First-principles data

GGA-PBEsol predicts that Al2 Au2 Zn1 (space group Pmmn) (remark: without LO-TO splitting) has an ω_max(Γ) of 299 cm^-1. GGA-PBEsol predicts that Ba5Sr2Au2 (space group P-3m1) (remark: without LO-TO splitting) has an ω_max(Γ) of 94 cm^-1. GGA-PBEsol gives Au1 Ga2 Sn1 Sr1 (space group Imm2) (remark: without LO-TO splitting) an ω_max(Γ) of 211 cm^-1. PET-OMat-S+D3(BJ) (machine-learned potential) predicts that Hf2S2SeTe (space group Pm) (remark: without LO-TO splitting) has an ω_max(Γ) of 309 cm^-1. GGA-PBEsol gives Cu5 La4 Y1 (space group P4/mmm) (remark: without LO-TO splitting) an ω_max(Γ) of 148 cm^-1. GGA-PBEsol predicts that Ca3 N3 W1 (space group P63/m) (remark: without LO-TO splitting) has an ω_max(Γ) of 803 cm^-1. rVV10 predicts that Cl2 Pt1 S2 (space group C2/m) (remark: without LO-TO splitting) has an ω_max(Γ) of 415 cm^-1. MACE-MPA-0 (machine-learned potential) predicts that Cr3 V1 W2 (space group P4/mmm) (remark: without LO-TO splitting) has an ω_max(Γ) of 334 cm^-1.